DFT results

compound; space group; functional; m_e* [m_0]
CdGeTeO6; P312; r2SCAN; 0.28